First-principles data

Within PBEsol, sigma-5 (210)[001] symmetric tilt grain boundary in fcc Rh with Ni impurity (0.81 nm² per solute atom) (remark: the same calculation in r2SCAN missed its lab check) is found to have a minimum segregation energy over all sites, relative to a substitutional site in bulk Rh (negative if bound) of -0.25 eV.